In0.8125Al0.1875Sb/InAs0.125Sb0.875 on In0.8125Al0.1875Sb(001); HSE06 + spin-orbit coupling (remark: a layer has next to no gap); conduction-band offset (InAs0.125Sb0.875 minus In0.8125Al0.1875Sb) -0.383 eV; valence-band offset (In0.8125Al0.1875Sb minus InAs0.125Sb0.875) -0.052 eV; theoretical bandgap of In0.8125Al0.1875Sb 0.423 eV; theoretical bandgap of InAs0.125Sb0.875 -0.013 eV
InAs1−xSbx (x = 0.1875)/AlxGa1−xSb (x = 0.8125) heterostructure, coherently strained to (001)-oriented Al0.4375Ga0.5625Sb; HSE06 + spin-orbit coupling; conduction-band offset (Al0.8125Ga0.1875Sb minus InAs0.8125Sb0.1875) 1.353 eV; valence-band offset (InAs0.8125Sb0.1875 minus Al0.8125Ga0.1875Sb) -0.053 eV; theoretical bandgap of InAs0.8125Sb0.1875 0.109 eV; theoretical bandgap of Al0.8125Ga0.1875Sb 1.409 eV